| compound | system | functional | remark | result |
|---|---|---|---|---|
| interstitial C near the interface of Al2O3 on 4H-SiC(0001) | 5.4 Å into the 4H-SiC from interface 2, the C face, (000-1), of 4H-SiC against Al2O3, bonded to 1 C + 2 Si at charge +2, bonded to 4 Si at charge -2 | DFT-HSE06 | one site in one model; this method missed its lab check | optical transition level for charge +1 → 0 above EV of 4H-SiC 2.11 eV; relaxation energy after the vertical transition from charge +1 to 0 0.53 eV; optical transition level for charge 0 → +1 above EV of 4H-SiC 1.09 eV; relaxation energy after the vertical transition from charge 0 to +1 0.49 eV; mass-weighted structural difference between the equilibrium geometries in charge states +1 and 0 1.1 amu^½ Å |
| Ti on Si's site near the interface of SiO2 on the polar faces of 4H-SiC | 1.3 Å into the 4H-SiC from interface 2, the C face, (000-1), of 4H-SiC against SiO2, at a site bonded to 4 C | DFT-HSE06 | one site in one model; one charge is only metastable; includes a wider rearrangement of the stack; includes rebonding | optical transition level for charge +2 → +1 above EV of 4H-SiC 0.56 eV; relaxation energy after the vertical transition from charge +2 to +1 1.64 eV; mass-weighted structural difference between the equilibrium geometries in charge states +2 and +1 9.0 amu^½ Å |